Simulation summary

Formula & Symmetry & Theory & Remark & E_f [eV/atom] \\
\hline
CaMgCu & P4/nmm & PBEsol+D3(BJ) & doubtful: it includes the strain energy of another functional's geometry & -0.04 \\
Cr3W4CN6 & P3m1, no. 156 & PBEsol & - & -0.42 \\
ZrSn4S2Se8 & Cm, no. 8 & HSE06+D3(BJ) & doubtful: it includes the strain energy of another functional's geometry & -0.66 \\
LaO2 & Amm2, no. 38 & r2SCAN & - & -3.07 \\
HfPt2Cu & Pmmn & r2SCAN & - & -0.94 \\
Sc6FeZn5 & Immm, no. 71 & PBEsol & - & -0.35 \\
Sc2InAlN4 & P4/mmm, no. 123 & HSE06 & - & -1.19 \\
Sr3HfAl2O9 & P-3m1, no. 164 & HSE06 & - & -2.81 \\
Zr6Al2InN3 & Cmcm, no. 63 & HSE06 & doubtful: it includes the strain energy of another functional's geometry & -1.22 \\
YHfNi & P4/nmm, no. 129 & r2SCAN & - & -0.33 \\
Mn2Pt10AsP & I4/mmm, no. 139 & BEEF-vdW & doubtful: it includes the strain energy of another functional's geometry & -0.33 \\
AgCuSb & P4/nmm, no. 129 & r2SCAN+SOC & - & 0.06 \\